Computed values

We ran DFT-PBEsol on MgGa$_2$HfO$_6$ (R3, #146) and found that its electron band mass is 0.36 m₀.
We ran DFT-PBEsol on magnesium orthogermanate (Mg$_2$GeO$_4$) (Fddd, #70) and found that its electron band mass is 0.33 m₀.
We ran HSE06+D3(BJ) on Hf4Se5S3 (Pm) and found that its electron band mass is 0.38 m₀.
We ran DFT-HSE06 on Cs$_2$K$_2$Mg$_4$Sb$_3$As (I4mm, #107) and found that its electron band mass is 0.18 m₀.
We ran DFT (LDA) on a sheet of CoCl3 (C2/m) (1 layer) (remark: doubtful) and found that its electron band mass is 8.30 m₀.
We ran HISS+SOC on CuSe2Cl (P21/c) and found that its electron band mass is 0.78 m₀.
When RbK2Bi (P-6m2) is calculated with DFT-r2SCAN, the electron band mass is 0.10 m₀.
When a 2D form of stibnite diantimony trisulfide (layer number N = 1) is calculated with r²SCAN+D3(BJ), the electron band mass is 0.22 m₀.
We ran GAM on Ag$_3$Zn$_6$GaB$_2$O$_{12}$ (I222, #23) and found that its electron band mass is 0.26 m₀.
When CsRbLi2Mo2O8 (P3) is calculated with TASK (remark: doubtful), the electron band mass is 6.51 m₀.
We ran MGGAC on CsRbTe$_3$ (Cmc2$_1$, #36) and found that its electron band mass is 0.44 m₀.
We ran DFT (LDA) on Sr$_6$HfO$_8$ (Fm$\bar{3}$m, #225) and found that its electron band mass is 0.41 m₀.
We ran DFT-PBEsol on BiSbGeO$_5$ (Cm, #8) (remark: doubtful) and found that its electron band mass is 0.52 m₀.
When Mg$_2$TaN$_3$ (C2/m, #12) is calculated with DFT-PBEsol, the electron band mass is 0.38 m₀.
We ran r²SCAN+D3(BJ)+SOC on a 2D form of InBiS (C2/m, #12) (layer number N = 1) and found that its electron band mass is 0.25 m₀.
We ran DFT (LDA) on CaBiSbO$_6$ (P312, #149) and found that its electron band mass is 0.35 m₀.